SnPbSi₂Ge₄ (space group I4̄, tetragonal) | LAK | mixing energy relative to SnSiGe₂ and PbSiGe₂ in the I4̄2d structure: 3.215 meV atom⁻¹